B3LYP-D4/C-PCM gives the third intermediate in the aqueous cleavage of the Ge-O bond of Ge(OH)-OGeOH (a cluster model of GeO) by acid hydrolysis with H3O⁺ (3 further explicit waters, etchant at 1 mol/L, associative path; at this point: adduct) a Ge–O distance to the leaving group of 2.168 Å.

B3LYP-D4/C-PCM gives the second transition state in the aqueous cleavage of the Ge-O bond of GeF3-OSi(OH)3 (a cluster model of a silicate of Ge) by H2O2 (keeping its O-O bond) (3 further explicit waters, etchant at 1 mol/L, associative path; at this point: Ge-O forms) a Ge–O distance to the leaving group of 1.769 Å, an imaginary frequency (absolute value) of 72 cm^-1, a bond-forming Ge–O distance of 3.040 Å and a forming bond–leaving group bond angle of 76 deg.

B3LYP-D4/C-PCM predicts that Ge(OGeH₃)₂(OH)-OGeH₃ + H₂O₂ in water, first intermediate of Ge-O bond cleavage without O-O scission of H₂O₂ (cluster model of GeO₂) (3 further explicit waters, etchant at 1 mol/L, associative path; at this point: adduct) has a Ge–O distance to the leaving group of 1.866 Å.

B3LYP-D4/C-PCM gives the second transition state in the aqueous cleavage of the Ge-O bond of Ge(OH)3-OSiH3 (a cluster model of SiGe's oxide) by F⁻ (1 further explicit water, etchant at 1 mol/L, associative path; at this point: Ge-O breaks) a Ge–O distance to the leaving group of 2.747 Å and an imaginary frequency (absolute value) of 77 cm^-1.

B3LYP-D4/C-PCM gives TS3 of aqueous Ge-O bond cleavage in Ge(OGeH₃)(OH)₂-OGeH₃ (a GeO₂ cluster model) by H₂O₂ with its O-O bond intact (3 further explicit waters, etchant at 1 mol/L, associative path; at this point: Ge-O breaks) a Ge–O distance to the leaving group of 2.549 Å and an imaginary frequency (absolute value) of 55 cm^-1.

B3LYP-D4/C-PCM gives the intermediate in the aqueous cleavage of the Ge-O bond of Ge(OH)3-OSiH3 (a cluster model of SiGe's oxide) by HF2⁻ (6 further explicit waters, etchant at 1 mol/L, associative path; at this point: adduct) a Ge–O distance to the leaving group of 1.906 Å, a length of the new Ge-F bond of 1.861 Å and a ∠(new bond, bond to LG) of 177 deg.